DFT results

Crystal & Space group & Case & Method & Remark & Result \\
\hline
AuBiH₄ & No. 65 & at 6 GPa & PBE+D3(BJ) & - & volume per atom 11.3 Å^3/atom \\
ordered Ta₀.₅Nb₀.₅Bi & No. 8 & - & PET-OMat-S (machine-learned potential) & without LO-TO splitting & ω_max(Γ) 198 cm^-1 \\
ordered CsPbCl₁.₅Br₁.₅ & No. 25 & - & DFT (PBEsol) & - & formation energy from the elements -1.47 eV atom⁻¹ \\
ordered Si₀.₅Ge₀.₄Sn₀.₁ & No. 160 & at 4 GPa & DFT (LDA) & - & volume per atom 21.1 Å^3/atom \\